Computed values

nitrogen substituting for oxygen in amorphous InGaZnO₄ generated with a cooling rate of 270 K/ps (q = 0, bond distances in Å: N-Ga 1.86, N-Ga 1.97, N-In 2.15) was studied in DFT (r2SCAN) (remark: a learned potential made the glass), where its Bader charge of that N equals -1.17 e.

Within DFT (r2SCAN), N_O in amorphous In-Zn oxide (In:Zn = 1:3) (charge 0, with N bonded to Zn at 1.99 Å, Zn at 1.99 Å, Zn at 2.00 Å, In at 2.19 Å) (remark: a learned potential made the glass) is found to have a Bader charge of that N of -1.26 e.